Formula	Case	Theory	Remark	Result
Cl2/a-InGaZnO4, clean amorphous surface	coverage 0.86 per nm², reacted: split into Cl (on Zn) and Cl (on O and Zn), 1 Cl-Cl bond opened	HSE06-D3//r²SCAN+rVV10	not checked against measurements; one small patch, and a learned potential made the glass; other products may be lower	reactive adsorption energy from the gas (negative if exothermic) -1.74 eV
a-InGaZnO (In:Ga:Zn = 1:3:6)	Ga atom (with a share of the trapped electrons; neighbours O at 1.88, 1.93 and 1.97 Å; nearest metal Zn at 2.97 Å; 1.75 Å from the defect) at an O vacancy (charge 0; the missing O was bonded to 1 In, 1 Ga and 1 Zn; nearest metals Ga at 1.7 Å, In at 1.8 Å, Zn at 2.5 Å, Zn at 3.3 Å and Zn at 3.5 Å)	HSE06 on r²SCAN geometries	such values missed their lab check; a learned potential made the glass; the sign means little, as η is near 1	quadrupole coupling C_Q of ⁷¹Ga 16.9 MHz; field-gradient asymmetry η 0.92